* Ga2LaNi (space group Cmmm), neutral vacant gallium site, 2a site (0, 0, 0), Ga-rich conditions: r2SCAN unrelaxed formation energy 2.28 eV, change of net moment 0.0 μB
* half-Heusler TaCoSn (space group F-43m), neutral Co vacancy, Co-rich: r2SCAN unrelaxed formation energy 3.42 eV
* AlRhY4 (space group F-43m), neutral vacant rhodium site, Rh-rich limit: r2SCAN unrelaxed formation energy 2.67 eV, change of net moment 0.0 μB
* Ca4O9Ru2 (space group P21/c), neutral vacant ruthenium site, Wyckoff 4e, x = 0.17, y = 0.5, z = 0.17, ruthenium-rich growth conditions: r2SCAN unrelaxed formation energy 11.46 eV, change of net moment 2 μB
* As2CaMn2 (space group P-3m1), neutral vacant manganese site, Mn-rich limit: r2SCAN unrelaxed formation energy 1.74 eV, change of net moment 5 μB
* BiMg2O6P (space group Cmcm), neutral vacant bismuth site, Bi-rich limit: r2SCAN unrelaxed formation energy 8.35 eV, change of net moment 1 μB
* epsilon-Cu3Sn (space group Pmmn), neutral Cu vacancy, site 4e at 0.25 0.5 0.66, Cu-rich: r2SCAN unrelaxed formation energy 0.45 eV, change of net moment 0.0 μB
* GaLaPt (space group Pnma), neutral vacant lanthanum site, La-rich limit: r2SCAN unrelaxed formation energy 3.69 eV, change of net moment 0.0 μB
* LaZnGa (space group P63/mmc), neutral La vacancy, La-rich: r2SCAN (remark: Another defect let the crystal relax to a form that is 20 meV per atom lower, so the crystal is unstable at 0 K, and these numbers are for the undistorted form) unrelaxed formation energy 3.57 eV
* Cu4GeLaP2 (space group P4/nmm), neutral vacant phosphorus site, P-rich limit: r2SCAN unrelaxed formation energy 2.17 eV, change of net moment 0.0 μB
* Sc6P3Se2S (space group C2/m), neutral S vacancy, S-rich: r2SCAN unrelaxed formation energy 4.71 eV, change of net moment 0.0 μB
* 8H-SZn (space group P63mc), neutral vacant zinc site, 2b position, (x, y, z) = (1/3, 2/3, 0.75), Zn-rich chemical potential: r2SCAN unrelaxed formation energy 4.79 eV